First-principles data

Q: What does rev-vdW-DF2 give for the reaction IrF2* + H* → IrF* + HF* on Ir(211) precovered with 3.7 N per nm² (1.09 nm² cell) (remark: this method missed its lab check on clean surfaces' barriers; an adsorbed state may be short-lived)?
A: The activation barrier from the separately adsorbed reactants is 0.20 eV.

Q: What does rev-vdW-DF2 give for the reaction TiI4* + Si* → TiI3* + SiI* on Si-terminated C54-TiSi2(111) (remark: this method missed its lab check; the surface itself rearranges)?
A: The activation barrier from the separately adsorbed reactants is 0.11 eV.

Q: What does optB88-vdW//rev-vdW-DF2 give for the reaction Ru(C2H5)Cp(CO)2* + O* → Ru(C2H5)Cp(CO)* + CO2* on Ru(0001) (remark: the same calculation in rev-vdW-DF2 missed its lab check; the saddle is only one stage's, and another may be higher; DFT didn't follow the whole path)?
A: The activation barrier from the separately adsorbed reactants is 1.53 eV.

Task: estimate the RPBE//rev-vdW-DF2 result for the surface step Mo(CH2CHCH2)* + O* → Mo* + CH2CH(CH2)O* on the Mo(111) surface (remark: the saddle has no imaginary mode on a rigid slab; the saddle is only one stage's, and another may be higher; DFT didn't follow the whole path).
Answer: activation barrier from the separately adsorbed reactants 2.25 eV

Task: estimate the RPBE//rev-vdW-DF2 result for CHCHCHCHCHCH* + O* → CHCHCHCHCHC* + OH* on Rh(111).
Answer: activation barrier from the separately adsorbed reactants 1.49 eV

Task: estimate the optB88-vdW//rev-vdW-DF2 result for WCl6* + Zn* → WCl5* + ZnCl* on W(110) (remark: the same calculation in rev-vdW-DF2 missed its lab check; only an estimate, as no saddle converged; the top lies below the separated reactants or products).
Answer: activation barrier from the separately adsorbed reactants -0.04 eV

Q: What does rev-vdW-DF2 give for the elementary step AlH(CH3)2* + Ti(CH3)Cl3* → AlH(CH3)2Cl* + Ti(CH3)Cl2* on the Al-terminated (110) surface of γ-TiAl (remark: this method missed its lab check)?
A: The activation barrier from the separately adsorbed reactants is 0.97 eV.

Q: What does r2SCAN+rVV10//rev-vdW-DF2 give for adsorbed AlH3I + adsorbed Cu → adsorbed AlH2I + adsorbed CuH on Al-terminated θ-CuAl2(001) (remark: the same calculation in rev-vdW-DF2 missed its lab check; the surface itself rearranges)?
A: The activation barrier from the separately adsorbed reactants is 0.47 eV.

Q: What does rev-vdW-DF2 give for CH3CH(CH3)NCHCHO* + O* → CH3CH(CH3)NCHCO* + OH* on Ni(111) (remark: this method missed its lab check)?
A: The activation barrier from the separately adsorbed reactants is 1.16 eV.

Task: estimate the r2SCAN+rVV10//rev-vdW-DF2 result for Al(CH3)2* + NiCl2* -> Al(CH3)2Cl* + NiCl* on Al/Ni-terminated NiAl (110) (remark: the same calculation in rev-vdW-DF2 missed its lab check; the saddle is only one stage's, and another may be higher; DFT didn't follow the whole path).
Answer: activation barrier from the separately adsorbed reactants 0.34 eV

Task: estimate the rev-vdW-DF2 result for the reaction SiI* + H* → HI* + Si* on Ru/Si-terminated CsCl-type RuSi(110) (remark: this method missed its lab check).
Answer: activation barrier from the separately adsorbed reactants 1.44 eV

Task: estimate the rev-vdW-DF2 result for the reaction Co(Cp)* + H* → Co* + CpH* on Co(0001) (remark: this method missed its lab check; only an estimate, as no saddle converged).
Answer: activation barrier from the separately adsorbed reactants 1.23 eV

Q: What does optB88-vdW//rev-vdW-DF2 give for Al(CH3)2* + IrCl(CO)3* -> Al(CH3)2Cl* + Ir(CO)3* on Al/Ir-terminated IrAl (110) (remark: the same calculation in rev-vdW-DF2 missed its lab check)?
A: The activation barrier from the separately adsorbed reactants is 0.16 eV.

Q: What does optB88-vdW//rev-vdW-DF2 give for Al-to-Ru transfer of CH3CH(CH2)CH3 on Al-terminated RuAl(100) (Al(CH3CH(CH2)CH3)3Cl* + RuCl(CO)3* → Al(CH3CH(CH2)CH3)2Cl* + Ru(CH3CH(CH2)CH3)Cl(CO)3*) (remark: the same calculation in rev-vdW-DF2 missed its lab check; a much lower path may exist)?
A: The activation barrier from the separately adsorbed reactants is 1.84 eV.

Q: What does rev-vdW-DF2 give for the reaction ZrCl2* + H* → ZrCl* + HCl* on Si-terminated ZrSi2(021) (axes c < a < b) (remark: this method missed its lab check; the top lies below the separated reactants or products)?
A: The activation barrier from the separately adsorbed reactants is 2.05 eV.

Q: What does RPBE//rev-vdW-DF2 give for the reaction MoI4* + SiCl3* → MoI3* + SiCl3I* on Si-terminated hexagonal MoSi2(10-11) (remark: the surface itself rearranges; close to its periodic image, so may depend on the cell's size; only an estimate, as no saddle converged; further bonds break past the saddle)?
A: The activation barrier from the separately adsorbed reactants is 0.87 eV.

Task: estimate the r2SCAN+rVV10//rev-vdW-DF2 result for CH2* + O* → CH* + OH* on Cu(111) (remark: the same calculation in rev-vdW-DF2 missed its lab check).
Answer: activation barrier from the separately adsorbed reactants 1.09 eV

Q: What does optB88-vdW//rev-vdW-DF2 give for *NH3 + *I → *NH2 + *HI over Mo/N-terminated β-phase Mo2N(001) (remark: the same calculation in rev-vdW-DF2 missed its lab check; the program warned about an electronic state)?
A: The activation barrier from the separately adsorbed reactants is 2.37 eV.

Q: What does RPBE//rev-vdW-DF2 give for the reaction H2O* + I* → HI* + OH* on Ni/Si-terminated NiSi(111)?
A: The activation barrier from the separately adsorbed reactants is 0.67 eV.

Q: What does RPBE//rev-vdW-DF2 give for the reaction ScCp3* + H* → ScCp2* + CpH* on Al/Sc-terminated Al3Sc(111) (remark: only an estimate, as no saddle converged)?
A: The activation barrier from the separately adsorbed reactants is 1.73 eV.

Q: What does optB88-vdW//rev-vdW-DF2 give for the surface reaction AlI* + H* = Al* + HI* on the Al/Rh-terminated (110) facet of RhAl (remark: the same calculation in rev-vdW-DF2 missed its lab check; probably too high; only an estimate, as no saddle converged)?
A: The activation barrier from the separately adsorbed reactants is 2.35 eV.

Q: What does RPBE//rev-vdW-DF2 give for Co(CH3)Cl* + H* → CoCl* + CH4* on CoAl(110) (Al/Co termination) (remark: the saddle is only one stage's, and another may be higher; DFT didn't follow the whole path)?
A: The activation barrier from the separately adsorbed reactants is 0.40 eV.

Q: What does r2SCAN+rVV10//rev-vdW-DF2 give for the reaction Ni(tmeda)Cl2* + SiH3* → Ni(tmeda)Cl* + SiH3Cl* on Si-terminated NiSi2(111) (tmeda: tetramethylethylenediamine) (remark: the same calculation in rev-vdW-DF2 missed its lab check; the path may rise further; only an estimate, as no saddle converged; further bonds break past the saddle)?
A: The activation barrier from the separately adsorbed reactants is 1.12 eV.